Calculated properties

We ran r2SCAN on intermetallic Hf$_{6}$Pd$_{7}$Ga$_{16}$ (#225) and found that its colour CIELAB (L*) is 80, its colour CIELAB (a*) is -2, its colour CIELAB (b*) is 1 and its colour CIELAB (C*) is 2.